Simulation summary

HSE06-D3(BJ)//r2SCAN+rVV10 gives the reaction Sn* + 2 BBr3(g) → [2 B in Sn's place, with 2 Br adsorbed]* + SnBr4(g) at a top Sn atom (originally bonded to 5 O) on clean rutile SnO$_{2}$(110) surface (cell area 1.29 nm²) (remark: not checked against measurements; sensitive to the slab's thickness) an energy of reaction for the conversion of -5.86 eV.

HSE06-D3(BJ)//r2SCAN+rVV10 gives the reaction Mg* + Al(C2H5)3(g) → [1 Al in Mg's place, with 1 C2H5 adsorbed]* + Mg(C2H5)2(g) at a top Mg atom (originally bonded to 5 O) on bare MgO(100) (1.41 nm² cell) (remark: not checked against measurements) an energy of reaction for the conversion of 1.09 eV.

RPBE//r2SCAN+rVV10 predicts that the reaction Zn* + Al(C2H5)3(g) → [1 Al in Zn's place, with 1 C2H5 adsorbed]* + Zn(C2H5)2(g) at a top Zn atom (originally bonded to 3 O) on bare wz-ZnO(10-10) (cell area 1.34 nm²) (remark: not checked against measurements) has an energy of reaction for the conversion of -2.48 eV.

HSE06-D3(BJ)//r2SCAN+rVV10 predicts that the reaction Y* + BBr3(g) → [1 B in Y's place]* + YBr3(g) at a top Y atom (originally bonded to 5 O) on bare bixbyite Y2O3(111) (1.94 nm² cell) (remark: not checked against measurements) has an energy of reaction for the conversion of 0.47 eV.

rev-vdW-DF2//r2SCAN+rVV10 predicts that the reaction Al* + ZrCl4(g) → [1 Zr in Al's place, with 1 Cl adsorbed]* + AlCl3(g) at a top Al atom (originally bonded to 3 O) on clean amorphous Al$_{2}$O$_{3}$ surface (cell area 1.11 nm²) (remark: not checked against measurements; one patch of a glass that a learned potential made) has an energy of reaction for the conversion of -0.05 eV.

ωB97M-V//r2SCAN+rVV10 predicts that the reaction Hf* + 2 In(CH3)3(g) → [2 In in Hf's place, with 2 CH3 adsorbed]* + Hf(CH3)4(g) at a top Hf atom (originally bonded to 6 O) on bare m-HfO$_{2}$(-111) surface (cell area 1.31 nm²) (remark: not checked against measurements) has an energy of reaction for the conversion of 2.73 eV.

rev-vdW-DF2//r2SCAN+rVV10 predicts that the reaction Ti* + HfCl4(g) → [1 Hf in Ti's place]* + TiCl4(g) at a top Ti atom (originally bonded to 5 O) on bare rutile TiO2(110) (1.15 nm² cell) (remark: not checked against measurements; sensitive to the slab's thickness) has an energy of reaction for the conversion of 0.03 eV.

r2SCAN+rVV10 predicts that the reaction Zr* + 2 BF3(g) → [2 B in Zr's place, with 2 F adsorbed]* + ZrF4(g) at a top Zr atom (originally bonded to 6 O) on bare m-ZrO$_{2}$(-111) surface (cell area 1.33 nm²) (remark: not checked against measurements) has an energy of reaction for the conversion of -2.14 eV.

HSE06-D3(BJ)//r2SCAN+rVV10 predicts that the reaction In* + GeCl4(g) → [1 Ge in In's place, with 1 Cl adsorbed]* + InCl3(g) at a top In atom (originally bonded to 5 O) on bare (111) facet of bixbyite-structured In$_{2}$O$_{3}$ (cell area 1.78 nm²) (remark: not checked against measurements) has an energy of reaction for the conversion of -0.87 eV.

HSE06-D3(BJ)//r2SCAN+rVV10 gives the reaction Ga* + MoF6(g) → [1 Mo in Ga's place, with 3 F adsorbed]* + GaF3(g) at a top Ga atom (originally bonded to 3 O) on clean β-Ga$_{2}$O$_{3}$(010) (cell area 1.37 nm²) (remark: not checked against measurements; the surface is metastable, as it has a lower form) an energy of reaction for the conversion of -4.37 eV.

r2SCAN+rVV10 predicts that the reaction Ni* + NbCl5(g) → [1 Nb in Ni's place, with 3 Cl adsorbed]* + NiCl2(g) at a top Ni atom (originally bonded to 5 O) on bare NiO(100) (1.38 nm² cell) (remark: not checked against measurements) has an energy of reaction for the conversion of -1.70 eV.

RPBE//r2SCAN+rVV10 gives the reaction Mn* + Zn(CH3)2(g) → [1 Zn in Mn's place]* + Mn(CH3)2(g) at a top Mn atom (originally bonded to 5 O) on bare MnO(100) (1.35 nm² cell) (remark: not checked against measurements) an energy of reaction for the conversion of 2.13 eV.